Simulation summary

formula, symmetry, system, method, remark, average Fermi velocity [10⁵ m/s]
HfZrN2, P-6m2, +2.25% biaxial strain in the (10-10) plane, PBE, doubtful, 4.677